DFT results

the gas-phase dissociative ionization e⁻ + ZnFBr → ZnBr + F⁺ + 2 e⁻ was studied in CCSD(T)//ωB97X-D3(BJ) (remark: not checked against measurements), where its thermodynamic threshold (T = 0 K) equals 22.58 eV. Within PBE0-D3(BJ)//ωB97X-D3(BJ), the gas-phase dissociative ionization e⁻ + InMe(vinyl) → In(vinyl)⁺ + CH3 + 2 e⁻ (remark: not checked against measurements) is found to have a thermodynamic threshold (T = 0 K) of 8.47 eV. Within r2SCAN-D4//ωB97X-D3(BJ), the gas-phase dissociative ionization e⁻ + CHCl=CHCl → CHClCCl⁺ + H + 2 e⁻ (parent molecule: (Z)-1,2-dichloroethylene) is found to have a thermodynamic threshold (T = 0 K) of 13.14 eV. Within B2GP-PLYP-D3(BJ)//ωB97X-D3(BJ), the gas-phase reaction e + GaCl2(OSiH3) → GaCl2 + SiH3O⁺ + 2e with rearrangement of the cation (remark: not checked against measurements) is found to have a thermodynamic threshold (T = 0 K) of 10.62 eV. the gas-phase dissociative electron attachment e⁻ + IrHCl3 → IrHCl2⁻ + Cl was studied in r2SCAN-D4//ωB97X-D3(BJ) (remark: not checked against measurements), where its thermodynamic threshold (T = 0 K) equals -0.14 eV. the dissociative (e,2e) ionization of gas-phase MoBr2(CO)2 to CO⁺ and neutral MoBr2(CO) was studied in CCSD(T)//ωB97X-D3(BJ) (remark: not checked against measurements), where its thermodynamic threshold (T = 0 K) equals 15.71 eV. Within r2SCAN-D4//ωB97X-D3(BJ), the gas-phase dissociative ionization e⁻ + SiF(NMe2)2 → Si(NMe2)2⁺ + F + 2 e⁻ (remark: not checked against measurements) is found to have a thermodynamic threshold (T = 0 K) of 12.12 eV. the dipolar dissociation (DD) channel e⁻ + P(NH2)3 → [NH2]⁻ + [P(NH2)2]⁺ + e⁻ (gas phase) was studied in ωB97M-V//ωB97X-D3(BJ) (remark: not checked against measurements), where its thermodynamic threshold (T = 0 K) equals 8.79 eV. the gas-phase dissociative ionization e⁻ + SnCl3(OiPr) → SnCl2(OiPr) + Cl⁺ + 2 e⁻ was studied in r2SCAN-D4//ωB97X-D3(BJ) (remark: not checked against measurements), where its thermodynamic threshold (T = 0 K) equals 16.51 eV. the gas-phase dissociative ionization e⁻ + V(SiH3)Cl3 → V(SiH3)Cl2 + Cl⁺ + 2 e⁻ was studied in PBE0-D3(BJ)//ωB97X-D3(BJ) (remark: not checked against measurements), where its thermodynamic threshold (T = 0 K) equals 16.39 eV. the FeBr(CO)3⁻ + CO channel of dissociative attachment to FeBr(CO)4 in the gas phase was studied in ωB97M-V//ωB97X-D3(BJ) (remark: not checked against measurements; the double hybrid and the other functionals disagree), where its thermodynamic threshold (T = 0 K) equals -1.64 eV. the gas-phase dissociative ionization e⁻ + InCl3(NCMe) → InCl2(NCMe) + Cl⁺ + 2 e⁻ (NCMe: acetonitrile) was studied in PBE0-D3(BJ)//ωB97X-D3(BJ) (remark: not checked against measurements), where its thermodynamic threshold (T = 0 K) equals 16.88 eV. Within ωB97M-V//ωB97X-D3(BJ), the formation of the CBr3⁺/Cl⁻ ion pair in electron collisions with free CClBr3 molecules (remark: not checked against measurements) is found to have a thermodynamic threshold (T = 0 K) of 7.14 eV. the gas-phase dissociative ionization e⁻ + MgHEt → MgH⁺ + C2H5 + 2 e⁻ was studied in r2SCAN-D4//ωB97X-D3(BJ) (remark: not checked against measurements), where its thermodynamic threshold (T = 0 K) equals 9.18 eV. the gas-phase dissociative electron attachment e⁻ + SiCl3(NHtBu) → SiCl3⁻ + NHtBu was studied in PBE0-D3(BJ)//ωB97X-D3(BJ) (remark: not checked against measurements), where its thermodynamic threshold (T = 0 K) equals 1.48 eV. the gas-phase dissociative ionization e⁻ + Mg(NH2)(OtBu) → Mg(NH2)⁺ + OtBu + 2 e⁻ was studied in B2GP-PLYP-D3(BJ)//ωB97X-D3(BJ) (remark: not checked against measurements), where its thermodynamic threshold (T = 0 K) equals 11.36 eV.